HSEsol run on C₇H₇N₅O₂S (P-1), at 1.5 GPa finished: theoretical band gap Eg = 4.66 eV
GGA-PBEsol run on Rb2AuNiF6 (Fm-3m) finished: theoretical band gap Eg = 0.00 eV
HSE run on Sc₂SiSe (R-3m), +3% uniaxial strain along [11-20] finished: theoretical band gap Eg = 0.00 eV
HSE run on Mo₅CoPd₃Pt (Pmm2), on the lattice of Cu5CoPd3Pt finished: theoretical band gap Eg = 0.00 eV
HSE06+D3 run on C₃BrN (P2₁/m) finished: theoretical band gap Eg = 4.90 eV
rMS-RPBEl run on LuNdO₂ (R-3m), on the lattice of GdNdO2 finished: theoretical band gap Eg = 0.00 eV
HSE run on NaAgZnSnS₄ (I-4), +3% biaxial strain in the (100) plane finished: theoretical band gap Eg = 2.00 eV
r2SCAN+rVV10 run on C5H4N2O3Te2 (P-1), at 2 GPa finished: theoretical band gap Eg = 1.35 eV
HSE06+D3(BJ) run on C₈H₁₀N₂O₆ (P1) finished: theoretical band gap Eg = 4.37 eV
evGW@r2SCAN run on Mg₂AgGaTe₃Se (Cm) finished: theoretical band gap Eg = 2.78 eV
PBEsol+DMFT run on Hf₃Ti₅C₄S₂O₂ (Pm), on the lattice of Hf3Zr5C4S2O2 finished: theoretical band gap Eg = 0.00 eV
PBE0@PBE run on HfZrO₄ (Cmmm) finished: theoretical band gap Eg = 6.35 eV